First-principles data

Task: estimate the r2SCAN result for a (104) slab of Sc2NiGa2 (Amm2) (non-spin-polarized).
Answer: E_surf 1.3 J m⁻²

Q: What does r2SCAN give for a (01-18) slab of Ta9Au2 (R-3m)?
A: The E_surf is 2.4 J m⁻².